First-principles data

compound; space group; method; conduction-band effective mass [m_e]
K₂PdSe₂; #36; rev-vdW-DF2; 0.61